formula, case, method, remark, total cross section for ionization by electron impact at 50 eV [Å²], total cross section for ionization by electron impact at 70 eV [Å²], total cross section for ionization by electron impact at 100 eV [Å²], total cross section for ionization by electron impact at 200 eV [Å²], total cross section for ionization by electron impact at 500 eV [Å²], total cross section for ionization by electron impact at 1000 eV [Å²]
gaseous Lu(OH), name: hydroxolutetium, binary-encounter-Bethe (BEB) theory on G0W0 levels//ωB97X-D3(BJ), not checked against measurements, 7.31, 7.47, 7.25, 6.10, 4.12, 2.80
gaseous Ir(iPr-amd)(CO)2, "name: dicarbonyl(N,N'-diisopropylacetamidinato)iridium", binary-encounter-Bethe (BEB) theory on G0W0 levels//ωB97X-D3(BJ), not checked against measurements, 37.8, 40.2, 39.4, 31.7, 18.8, 11.4
gaseous PdCpH, name: (cyclopentadienyl)hydridopalladium, binary-encounter-Bethe (BEB) theory on Hartree-Fock orbitals with an ωB97M-V threshold, not checked against measurements, 15.7, 16.6, 16.3, 13.2, 7.89, 4.83
gaseous Mo(acac)3, name: tris(acetylacetonato)molybdenum, binary-encounter-Bethe (BEB) theory on G0W0 levels//ωB97X-D3(BJ), not checked against measurements, 52.1, 55.6, 54.7, 44.2, 26.3, 16.1
gaseous Mo(allyl)2, name: bis(allyl)molybdenum, binary-encounter-Bethe (BEB) theory on G0W0 levels//ωB97X-D3(BJ), not checked against measurements; a ground state's spin is unsure, 24.1, 24.7, 23.6, 18.2, 10.5, 6.33
gaseous HfHF2, name: difluorohydridohafnium, binary-encounter-Bethe (BEB) theory on G0W0 levels//ωB97X-D3(BJ), not checked against measurements, 6.58, 7.16, 7.22, 6.14, 3.85, 2.41
gaseous OsCp, name: (cyclopentadienyl)osmium, binary-encounter-Bethe (BEB) theory on G0W0 levels//ωB97X-D3(BJ), not checked against measurements; a structure keeps a stray imaginary mode, 19.7, 20.1, 19.1, 14.9, 8.62, 5.20